DFT results

| Compound | Theory | Volume [Å³/atom] |
|---|---|---|
| stannite-type Cu2ZnGeS4 | r2SCAN | 19 |